Simulation summary

compound, space group, system, method, result
zinc orthovanadate, No. 64, "Cd replacing Zn (site 1 of 2), on 1 of 6 sublattice sites", DFT (r2SCAN), "lattice parameter a 6.173 Å; unit cell dimension b 11.51 Å; unit cell dimension c 8.367 Å; ⟨d_NN⟩ (dopant site, 6-fold coordination) 2.236 Å; atomic volume change ΔΩ/Ω_0 3.288 %"
Hf2Zr2CN3, No. 166, -, DFT (r2SCAN), lattice parameter a 3.240 Å; unit cell dimension c 31.80 Å
Fe3O4, I41/amd, "Os substituting for Fe (6-fold site), 1 in 12", DFT (r2SCAN), "lattice parameter a 5.987 Å; unit cell dimension c 8.463 Å; ⟨d_NN⟩ (dopant site, 6-fold coordination) 2.049 Å; atomic volume change ΔΩ/Ω_0 0.507 %"
TbRh3B2, P6/mmm, "Cl substituting for B, 1 in 12", DFT-PBEsol, "lattice parameter a 5.364 Å; unit cell dimension c 3.179 Å; ⟨d_NN⟩ (dopant site, 6-fold coordination) 2.489 Å; atomic volume change ΔΩ/Ω_0 2.905 %"
CaYCuSTe2, No. 63, -, DFT (r2SCAN), lattice parameter a 4.143 Å; unit cell dimension b 14.00 Å; unit cell dimension c 10.44 Å
Ga4NPAs2, P-4m2, "Se substituting for As, 1 in 8", DFT (r2SCAN), "lattice parameter a 3.786 Å; unit cell dimension c 10.59 Å; ⟨d_NN⟩ (dopant site, 4-fold coordination) 2.497 Å; atomic volume change ΔΩ/Ω_0 0.858 %"
Au7Cu2, P-62m, "Zn substituting for Au (12-fold site), 1 in 21", DFT (r2SCAN), "lattice parameter a 7.716 Å; unit cell dimension c 2.841 Å; ⟨d_NN⟩ (dopant site, 12-fold coordination) 2.816 Å; atomic volume change ΔΩ/Ω_0 -0.795 %"
ZnInAlTe4, I-4, -, DFT (r2SCAN), lattice parameter a 6.197 Å; unit cell dimension c 11.99 Å
wurtz-stannite MgCu2SiSe4, -, "Hg replacing Cu, on 1 of 8 sublattice sites", DFT (r2SCAN), "lattice parameter a 7.912 Å; unit cell dimension b 6.938 Å; unit cell dimension c 6.564 Å; ⟨d_NN⟩ (dopant site, 4-fold coordination) 2.759 Å; atomic volume change ΔΩ/Ω_0 2.512 %"
CdI2-type hafnium disulfide, -, "Fe replacing Hf, on 1 of 9 sublattice sites", r2SCAN+rVV10, "lattice parameter a 3.607 Å; unit cell dimension c 5.841 Å; ⟨d_NN⟩ (dopant site, 6-fold coordination) 2.437 Å; atomic volume change ΔΩ/Ω_0 -1.974 %"
In4Ga3As6Sb, No. 8, -, DFT (r2SCAN), lattice parameter a 7.337 Å; unit cell dimension b 4.236 Å; unit cell dimension c 24.40 Å
antimony selenoiodide, No. 62, "Te replacing I, 12.5% Te-doped", r2SCAN+D3(BJ), "lattice parameter a 8.845 Å; unit cell dimension b 4.145 Å; unit cell dimension c 10.46 Å; ⟨d_NN⟩ (dopant site, 2-fold coordination) 3.001 Å; atomic volume change ΔΩ/Ω_0 -0.395 %"